Simulation summary

At the r2SCAN on r2SCAN+rVV10 geometries level, a surface Co atom (bonded to H and 7 Si, and to B of the adsorbate; 0.4 Å below the adsorbate-free surface's top heavy atom) beside intact adsorbed BH3 on bare CoSi2(111), ending in a Si-Co-Si trilayer (coverage 0.91 per nm²) shows a Bader charge on Co in the ground state of -0.75 e and a Bader charge on Co in the core-hole state, including the charge of the hole of -0.54 e. According to r2SCAN on r2SCAN+rVV10 geometries, a surface Co atom (bonded to H and 9 Co; level with the adsorbate-free surface's top heavy atom; one of 2 alike) beside the adsorbed product of the step OH* → O* + H* (earlier: OH is adsorbed alone) on bare Co(0001) (coverage 1.19 per nm²) (remark: the product may have lower forms) has a Bader charge on Co in the ground state of 0.10 e, a Bader charge on Co in the core-hole state, including the charge of the hole of -0.03 e, a local spin moment m<sub>s</sub>(Co) in the ground state of 1.85 μB and a local spin magnetic moment on Co in the core-hole state of 0.48 μB.